## Sc2InN (Cmcm)
r2SCAN results
mean density of states in a window of roughly ±0.2 eV centred on EF: 0.656 states/eV per atom

## YFe4As2 (P42/mnm), (100) surface, 7.1 Å film
PBEsol results
mean density of states in a window of roughly ±0.2 eV centred on EF: 0.855 states/eV per atom
near-EF spin polarization: 12.92 %
largest single-site spin moment (m_max): 2.185 μ_B